We ran r2SCAN ΔSCF on r2SCAN+rVV10 geometries on a Cl atom (bonded to Ta; accepting an H bond from O; one of 4 alike) of intact adsorbed TaCl5 on Al₂O₃ (amorphous, 7.2 surface OH per nm²) (adsorbate coverage of 0.90 per nm²) (remark: not checked against measurements; one small patch, and a learned potential made the glass; the surface is metastable, as it has a lower form; a bond of the surface opens) and found that its core-level Cl 2p3/2 binding-energy shift (relative to Cl bonded to Ta in gaseous TaCl5, 2.27 Å from its heavy neighbour) is -2.98 eV, its initial-state part of the Cl 2p3/2 shift (relative to Cl bonded to Ta in gaseous TaCl5, 2.27 Å from its heavy neighbour) is -2.22 eV and its final-state (screening) part of the Cl 2p3/2 shift (relative to Cl bonded to Ta in gaseous TaCl5, 2.27 Å from its heavy neighbour) is -0.76 eV.
We ran HSE06 ΔSCF on r2SCAN+rVV10 geometries on a Cl atom (in Cl2MoO; bonded to Mo; accepting an H bond from O) of the adsorbed product of the step O-MoOCl3* + H → O-MoOCl2* + HCl (earlier: MoOCl4 binds at O-H and loses Cl as HCl) on α-cristobalite SiO₂(101) surface with 4.9 single silanol groups per nm² (adsorbate coverage of 0.61 per nm²) (remark: not checked against measurements; the product may have lower forms) and found that its core-level Cl 2p3/2 binding-energy shift (relative to Cl bonded to Mo in gaseous MoOCl4) is -1.11 eV.
When a Cl atom (bonded to Ti of the surface) of the adsorbed product of the step SiMe3Cl → SiMe3* + Cl* on bare TiN(100) (coverage 0.86 per nm²) is calculated with PBEsol ΔSCF on r2SCAN+rVV10 geometries (remark: not checked against measurements; the product may have lower forms), the core-level Cl 2p3/2 binding-energy shift (relative to Cl bonded to Si in gaseous SiMe3Cl, after adding the adsorbate-free surface's work function) is -4.24 eV.
When a Cl atom (bonded to 3 Mo of the surface; one of 4 alike) of reacted MoCl5 (split into ClMo (on Mo) and 4 × Cl (on Mo)) on pristine Mo(110) (adsorbate coverage of 0.89 per nm²) is calculated with r2SCAN ΔSCF on r2SCAN+rVV10 geometries (remark: not checked against measurements; other products may be lower), the core-level Cl 2p3/2 binding-energy shift (relative to Cl bonded to H in gaseous HCl, after adding the adsorbate-free surface's work function) is -3.40 eV, the initial-state part of the Cl 2p3/2 shift (relative to Cl bonded to H in gaseous HCl, after adding the adsorbate-free surface's work function) is 0.93 eV and the final-state (screening) part of the Cl 2p3/2 shift (relative to Cl bonded to H in gaseous HCl, after adding the adsorbate-free surface's work function) is -4.33 eV.
We ran r2SCAN ΔSCF on r2SCAN+rVV10 geometries on a Cl atom (in Cl3Hf; bonded to Hf; one of 3 alike) of the adsorbed product of the step Si-H* + HfCl4 → Si-HfCl3* + HCl on dimerized Si(100) (2×1) with a monolayer of H, one on each dimer atom (adsorbate coverage of 0.85 per nm²) (remark: not checked against measurements; the product may have lower forms; less sure, as electrons probably drifted into a level that the hole pulls down) and found that its core-level Cl 2p3/2 binding-energy shift (relative to Cl bonded to Hf in gaseous HfCl4) is -1.71 eV and its final-state (screening) part of the Cl 2p3/2 shift (relative to Cl bonded to Hf in gaseous HfCl4) is -1.56 eV.
When a Cl atom (in BCl; bonded to B) of reacted BCl3 (split into BCl (on Co) and 2 × Cl (on Co)) on bare Co(0001) (coverage 1.19 per nm²) is calculated with PBEsol ΔSCF on r2SCAN+rVV10 geometries (remark: not checked against measurements; other products may be lower), the core-level Cl 2p3/2 binding-energy shift (relative to Cl bonded to B in gaseous BCl3, after adding the adsorbate-free surface's work function) is -2.70 eV.
When a Cl atom (in ClOS; bonded to S) of reacted SOCl2 (split into ClOS (on Si) and Cl (on Ge)) on dimerized (100) surface of Si₀.₅Ge₀.₅ with (2×1) periodicity and one hydrogen atom adsorbed on each dimer atom (adsorbate coverage of 0.82 per nm²) is calculated with r2SCAN ΔSCF on r2SCAN+rVV10 geometries (remark: not checked against measurements; one random arrangement of the alloy; other products may be lower; less sure, as electrons probably drifted into a level that the hole pulls down), the core-level Cl 2p3/2 binding-energy shift (relative to Cl bonded to S in gaseous SOCl2) is -2.14 eV and the final-state (screening) part of the Cl 2p3/2 shift (relative to Cl bonded to S in gaseous SOCl2) is -1.57 eV.
We ran PBEsol ΔSCF on r2SCAN+rVV10 geometries on a Cl atom (in Cl3MoO; bonded to Mo, and to 3 W of the surface) of the adsorbed product of the step MoOCl4 → MoOCl3* + Cl* on pristine W(110) (adsorbate coverage of 0.88 per nm²) (remark: not checked against measurements; not fully relaxed in its magnetic state; the product may have lower forms) and found that its core-level Cl 2p3/2 binding-energy shift (relative to Cl bonded to Mo in gaseous MoOCl4, after adding the adsorbate-free surface's work function) is -1.20 eV.